NiCuAl$_2$ in R3m, (11-20) facet, 6.8-Å-thick slab by LDA → WF 4.19 eV
ErPdAsP in P4/nmm by EV93 → average DOS within approximately ±0.2 eV of the Fermi level 1.187 states/eV per atom, spin polarization P close to the Fermi level -41.72 %, maximum local spin moment 2.591 μ_B
MoSi2-type Au$_2$Al in I4/mmm by r2SCAN → average DOS within approximately ±0.4 eV of the Fermi level 0.226 states/eV per atom
Al$_4$N$_2$PAs in Cm by LDA → average DOS within approximately ±0.4 eV of the Fermi level 0.106 states/eV per atom
Ca$_3$AuIn$_3$Ge$_2$ in P31m by PBEsol → average DOS within approximately ±0.4 eV of the Fermi level 0.226 states/eV per atom
C15 NbCo$_2$, substitutional Lu impurity at the Nb site, on 1 of 8 sublattice sites by PBEsol+DMFT → largest local d moment surviving at long times in the paramagnet 0.334 μ_B, maximum short-time (τ = 0) d-shell moment 1.769 μ_B
Mo$_2$Zn in P-3m1, (10-10) facet, 7.7-Å-thick slab by r²SCAN+D3(BJ) → WF 3.76 eV
Co$_2$AlSi$_2$ in P-3m1, substitutional Zn impurity at the Al site, on 1 of 9 sublattice sites by r2SCAN → a-axis length 3.895 Å, length of lattice vector c 4.583 Å, mean distance between the dopant and its 6 nearest neighbours 2.378 Å, ΔV$_{atom}$/V$_{atom}$ 0.050 %